First-principles data

According to ωB97M-V//ωB97X-D3(BJ), the gas-phase dissociation IrMe → Ir + CH3 (remark: not checked against measurements) has a 0 K bond dissociation energy of 2.85 eV.